Calculated properties

gas-phase dissociative ionization e⁻ + SnMeBr → SnBr + CH3⁺ + 2 e⁻ by CCSD(T)//ωB97X-D3(BJ) (remark: not checked against measurements) → reaction threshold energy from thermochemistry at 0 K 12.15 eV
gas-phase electron-impact dissociative ionization Ag(PF3) + e⁻ → Ag⁺ + PF3 + 2e⁻ by PBE0-D3(BJ)//ωB97X-D3(BJ) (remark: not checked against measurements) → reaction threshold energy from thermochemistry at 0 K 7.76 eV
gas-phase dissociative electron attachment e⁻ + AlMe2(tBu) → AlMe2 + tBu⁻ by B2GP-PLYP-D3(BJ)//ωB97X-D3(BJ) (remark: not checked against measurements) → reaction threshold energy from thermochemistry at 0 K 3.05 eV
process Sn(GeH3)Cl3(g) + e⁻ → Sn(GeH3)Cl2(g) + Cl⁺(g) + 2e⁻ by B2GP-PLYP-D3(BJ)//ωB97X-D3(BJ) (remark: not checked against measurements) → reaction threshold energy from thermochemistry at 0 K 16.51 eV
gas-phase ion-pair formation e⁻ + MoCpMe2 → MoMe2⁺ + Cp⁻ + e⁻ by r²SCAN-D4//ωB97X-D3(BJ) (remark: not checked against measurements; a ground state's spin is unsure) → reaction threshold energy from thermochemistry at 0 K 8.86 eV
gas-phase electron–CFClI2 collision process yielding the CClI2⁺ fragment ion, a neutral F atom and 2 free electrons by CCSD(T)//ωB97X-D3(BJ) → reaction threshold energy from thermochemistry at 0 K 11.89 eV
gas-phase ion-pair formation e⁻ + LaCl2(SMe) → LaCl2⁺ + SMe⁻ + e⁻ by ωB97M-V//ωB97X-D3(BJ) (remark: not checked against measurements) → reaction threshold energy from thermochemistry at 0 K 7.85 eV
the gas-phase ion-pair formation e⁻ + Ta(NtBu)(NEt2)2 → Ta(NtBu)(NEt2)⁻ + NEt2⁺ (rearranged) + e⁻ by PBE0-D3(BJ)//ωB97X-D3(BJ) (remark: not checked against measurements) → reaction threshold energy from thermochemistry at 0 K 8.51 eV
process GeH(NH2)3(g) + e⁻ → Ge(NH2)3(g) + H⁺(g) + 2e⁻ by r²SCAN-D4//ωB97X-D3(BJ) (remark: not checked against measurements) → reaction threshold energy from thermochemistry at 0 K 16.84 eV
electron-impact fragmentation of GeH2(AsH3) gas into the cation GeH(AsH3)⁺ and the atomic anion H⁻ by CCSD(T)//ωB97X-D3(BJ) (remark: not checked against measurements) → reaction threshold energy from thermochemistry at 0 K 8.97 eV
the gas-phase dissociative electron attachment e⁻ + SiF(SH) → SiF⁻ + SH by ωB97M-V//ωB97X-D3(BJ) (remark: not checked against measurements) → reaction threshold energy from thermochemistry at 0 K 3.06 eV
gas-phase dissociative ionization e⁻ + Si(vinyl)3 → Si(vinyl)2 + C2H3⁺ + 2 e⁻ by ωB97M-V//ωB97X-D3(BJ) (remark: not checked against measurements) → reaction threshold energy from thermochemistry at 0 K 11.30 eV
the gas-phase dissociative ionization e⁻ + SnMe2(CF3) → SnMe2⁺ + CF3 + 2 e⁻ by PBE0-D3(BJ)//ωB97X-D3(BJ) (remark: not checked against measurements) → reaction threshold energy from thermochemistry at 0 K 9.23 eV
the gas-phase dissociative ionization e⁻ + ZnCl2(NCMe) → ZnCl(NCMe)⁺ + Cl + 2 e⁻, NCMe: acetonitrile by B2GP-PLYP-D3(BJ)//ωB97X-D3(BJ) (remark: not checked against measurements) → reaction threshold energy from thermochemistry at 0 K 10.33 eV
gas-phase dissociative attachment (e + SiF3(SH) → SH⁻ + SiF3) by PBE0-D3(BJ)//ωB97X-D3(BJ) (remark: not checked against measurements) → reaction threshold energy from thermochemistry at 0 K 1.84 eV
the gas-phase dissociative electron attachment e⁻ + NBr3 → NBr2⁻ (as loosely held pieces) + Br by CCSD(T)//ωB97X-D3(BJ) (remark: not checked against measurements) → reaction threshold energy from thermochemistry at 0 K -1.13 eV
gas-phase dissociative electron attachment e⁻ + GeH2(iPr) → GeH2 + iPr⁻ by CCSD(T)//ωB97X-D3(BJ) (remark: not checked against measurements) → reaction threshold energy from thermochemistry at 0 K 2.13 eV
gas-phase dissociative electron attachment e⁻ + Mo(allyl)3 → Mo(allyl)2 + allyl⁻ by B2GP-PLYP-D3(BJ)//ωB97X-D3(BJ) (remark: not checked against measurements; a ground state's spin is unsure) → reaction threshold energy from thermochemistry at 0 K 2.34 eV
gas-phase dissociative ionization e⁻ + SiMe3(iPr) → SiMe3⁺ + iPr + 2 e⁻ by ωB97M-V//ωB97X-D3(BJ) (remark: not checked against measurements) → reaction threshold energy from thermochemistry at 0 K 9.73 eV
process BCl3(PH3)(g) + e⁻ → BCl2(PH3)(g) + Cl⁺(g) + 2e⁻ by CCSD(T)//ωB97X-D3(BJ) (remark: not checked against measurements) → reaction threshold energy from thermochemistry at 0 K 17.37 eV
electron-attachment-induced fragmentation of vapor-phase GeH3(OH) into GeH2(OH)⁻ and neutral H by PBE0-D3(BJ)//ωB97X-D3(BJ) (remark: not checked against measurements) → reaction threshold energy from thermochemistry at 0 K 1.75 eV
gas-phase dissociative electron attachment e⁻ + SiMe2(OtBu) → SiMe(OtBu) + CH3⁻ by PBE0-D3(BJ)//ωB97X-D3(BJ) (remark: not checked against measurements) → reaction threshold energy from thermochemistry at 0 K 2.43 eV
gas-phase dissociative electron attachment e⁻ + NiCl2(NHMe2) → NiCl(NHMe2) + Cl⁻ by r²SCAN-D4//ωB97X-D3(BJ) (remark: not checked against measurements) → reaction threshold energy from thermochemistry at 0 K 0.14 eV
the gas-phase dissociative electron attachment e⁻ + AsF → As + F⁻ by r²SCAN-D4//ωB97X-D3(BJ) (remark: not checked against measurements) → reaction threshold energy from thermochemistry at 0 K 1.00 eV
gas-phase dissociative electron attachment e⁻ + InMe(OH2) → In(OH2)⁻ (as loosely held pieces) + CH3 by PBE0-D3(BJ)//ωB97X-D3(BJ) (remark: not checked against measurements) → reaction threshold energy from thermochemistry at 0 K 1.62 eV
electron-attachment-induced fragmentation of vapor-phase Si(O)HBr into SiOBr⁻ and neutral H by r²SCAN-D4//ωB97X-D3(BJ) (remark: not checked against measurements) → reaction threshold energy from thermochemistry at 0 K 0.27 eV
the gas-phase ion-pair formation e⁻ + Mo(MeCp) → Mo⁺ + MeCp⁻ + e⁻ by ωB97M-V//ωB97X-D3(BJ) (remark: not checked against measurements) → reaction threshold energy from thermochemistry at 0 K 7.55 eV
the gas-phase dissociative electron attachment e⁻ + SeI3 → SeI2 + I⁻ by CCSD(T)//ωB97X-D3(BJ) (remark: not checked against measurements) → reaction threshold energy from thermochemistry at 0 K -2.72 eV
SiH3O⁺ (rearranged structure) + SiF2⁻ ion-pair channel of electron collisions with SiF2(OSiH3) in the gas phase by ωB97M-V//ωB97X-D3(BJ) (remark: not checked against measurements) → reaction threshold energy from thermochemistry at 0 K 9.33 eV
gas-phase dissociative attachment (e + (CH2SiH3)2 → SiH3⁻ + SiH3CH2CH2), parent molecule: 1,4-disilabutane by r²SCAN-D4//ωB97X-D3(BJ) (remark: not checked against measurements) → reaction threshold energy from thermochemistry at 0 K 1.89 eV
fragmentation of an isolated Mn(CO)3 molecule into Mn(CO)2⁻ and CO upon electron attachment by r²SCAN-D4//ωB97X-D3(BJ) (remark: not checked against measurements; a ground state's spin is unsure) → reaction threshold energy from thermochemistry at 0 K 0.44 eV
electron-impact fragmentation of WCl2Br gas into the cation WCl2⁺ and the atomic anion Br⁻ by r²SCAN-D4//ωB97X-D3(BJ) (remark: not checked against measurements) → reaction threshold energy from thermochemistry at 0 K 8.50 eV